Simulation summary

Formula  Symmetry  Case  lab value  Method  Remark  Result
omega-phase Zr  -  at 300 K  Zr (hcp, P63/mmc): thermal conductivity = 22.6 W/(m K)  DFT (r2SCAN)  metallic, and in good metals electrons carry most of the heat; the lattice part leaves out scattering by electrons, so may be too high  electronic thermal conductivity κe at 300 K estimated using the Wiedemann-Franz law 18 W/(m·K); lattice thermal conductivity (kL) 11 W/(m·K); isotopically pure κph 13 W/(m·K); phonon thermal conductivity κph in grains of size 100 nm 8.3 W/(m·K); lattice thermal diffusivity 6.6 mm²/s; heat capacity at constant volume (Cv) 1.73 MJ/(m³ K); heat-capacity-weighted mean anharmonic linewidth relative to frequency (%) 1.3
Cu2WO5  C2/m, no. 12  -  -  r2SCAN and HSE06  -  highest polar longitudinal optical phonon frequency 1013 cm⁻¹
Sc2S3  Pnma  -  -  DFT (r2SCAN)  -  single-axis rms displacement u_rms (Sc, 0 K) 0.049 Å; single-axis rms displacement u_rms (S, 0 K) 0.053 Å
Zr2Co2In  P4/mbm, no. 127  -  -  DFT (r2SCAN)  -  axial thermal expansivity (1/a)(da/dT) at 300 K 8.6 10⁻⁶/K; linear thermal expansion coefficient αb at 300 K 8.6 10⁻⁶/K; linear thermal expansion coefficient along the c axis at 300 K 10.5 10⁻⁶/K
NbP2  C2/m, no. 12  -  -  r2SCAN + SOC  The undoped crystal's own electrons and holes change the coefficient by 10 μV/K or more up to 10²⁰ per cm³ at 300 K, up to 10²¹ at 600 K and up to 10²¹ at 900 K, and the second set's often at heavier doping and lower temperature too. Those values, of which some even have their sign reversed, hang on the overlap, and on giving electrons and holes the same relaxation time. r2SCAN can close a real gap. HSE06 gives these bands no gap  intrinsic S at 300 K 26 uV/K; intrinsic S at 600 K 14 uV/K; intrinsic S at 900 K -3 uV/K
Ni2GaSeS2  P1  -  -  DFT (r2SCAN)  -  F_vib(50 K) 38 meV per atom; F_vib(100 K) 34 meV per atom; F_vib(200 K) 17 meV per atom; F_vib(298 K) -10 meV per atom; F_vib(600 K) -134 meV per atom; F_vib(1000 K) -357 meV per atom
Ca2ZnSbN  P4/mmm, no. 123  holes  -  r2SCAN + SOC  The undoped crystal's own electrons and holes change the coefficient by 10 μV/K or more up to 10²¹ per cm³ at 300 K, up to 10²¹ at 600 K and up to 10²¹ at 900 K, and the second set's often at heavier doping and lower temperature too. Those values hang on the overlap, and on giving electrons and holes the same relaxation time. r2SCAN can close a real gap. HSE06 gives these bands no gap  S at carrier concentration 1e+18 cm⁻³ and T = 600 K 24 uV/K; S at carrier concentration 1e+19 cm⁻³ and T = 600 K 24 uV/K; S at carrier concentration 1e+20 cm⁻³ and T = 600 K 26 uV/K; S at carrier concentration 1e+21 cm⁻³ and T = 600 K 24 uV/K
Ca2WN3  P-1, no. 2  -  -  DFT (r2SCAN)  without LO-TO splitting  maximum zone-center phonon frequency (no LO-TO splitting) 930 cm⁻¹
Cs2Ni3Se4  Fmmm  holes  -  HSE06 + SOC  -  maximum S²σ/τ at 300 K 16 ×10¹⁰ W/(m K² s); maximum S²σ/τ at 600 K 28 ×10¹⁰ W/(m K² s); maximum S²σ/τ at 900 K 36 ×10¹⁰ W/(m K² s)
BaY2PdO5  P4/mbm, no. 127  -  -  DFT (r2SCAN)  -  percentage change in lattice constant a for a volume change of 1% 0.36; Δc/c0 in percent at a ΔV/V0 of 1% 0.28
BaBe2Si2O7  Pnma, no. 62  at 600 K  -  DFT (r2SCAN)  -  size of cubic forces relative to harmonic forces in per cent for classical thermal motion 19; percentage of the inverse lifetime of heat-carrying phonons due to four-phonon collisions 12; 100 × κC/(κP + κC) 33
AgNiIrF6  P-31c, no. 163  at 600 K  -  r2SCAN+U  -  median vg (heat carriers, lowest-κ direction) 1.1 km/s; median relaxation time of heat-carrying phonons along the lowest-κ direction 3.5 ps
CH8BeF4LiNO  P21/c, no. 14  -  -  r2SCAN+rVV10  -  O–H nearest-neighbor distance 0.97 Å; N–H nearest-neighbor distance 1.03 Å; C–H nearest-neighbor distance 1.09 Å; Be–F nearest-neighbor distance 1.52 Å; Li–F nearest-neighbor distance 1.82 Å
hcp Ag  P63/mmc  at 300 K  Ag (fcc, Fm-3m): thermal conductivity = 420 W/(m K) (293 K)  DFT (r2SCAN)  metallic, and in good metals electrons carry most of the heat; the lattice part leaves out scattering by electrons, so may be too high  electronic thermal conductivity κe at 300 K estimated using the Wiedemann-Franz law 380 W/(m·K); lattice thermal conductivity (kL) 3.3 W/(m·K); isotopically pure κph 3.3 W/(m·K); phonon thermal conductivity κph in grains of size 100 nm 2.9 W/(m·K); lattice thermal diffusivity 1.4 mm²/s; heat capacity at constant volume (Cv) 2.34 MJ/(m³ K); heat-capacity-weighted mean anharmonic linewidth relative to frequency (%) 3.6
MgNiCo3O8  R-3m, no. 166  at 600 K  -  r2SCAN+U  -  size of cubic forces relative to harmonic forces in per cent for classical thermal motion 19; percentage of the inverse lifetime of heat-carrying phonons due to four-phonon collisions 6; 100 × κC/(κP + κC) 6
antiperovskite Sc3TlC  -  negative charge carriers (e⁻)  -  r2SCAN + SOC  The undoped crystal's own electrons and holes change the coefficient by 10 μV/K or more up to 10²⁰ per cm³ at 300 K, up to 10²⁰ at 600 K and up to 10²¹ at 900 K, and the second set's often at heavier doping and lower temperature too. Those values, of which some even have their sign reversed, hang on the overlap, and on giving electrons and holes the same relaxation time. r2SCAN can close a real gap. HSE06 gives these bands no gap  S at carrier concentration 1e+18 cm⁻³ and T = 600 K -2 uV/K; S at carrier concentration 1e+19 cm⁻³ and T = 600 K -6 uV/K; S at carrier concentration 1e+20 cm⁻³ and T = 600 K -46 uV/K; S at carrier concentration 1e+21 cm⁻³ and T = 600 K -109 uV/K